- MgZn4SSe4 (space group #119), -2% strain applied along the [001] axis: SevenNet-l3i5 (machine-learned potential) lowest optical phonon at the zone centre (negative if imaginary) 44.48 cm⁻¹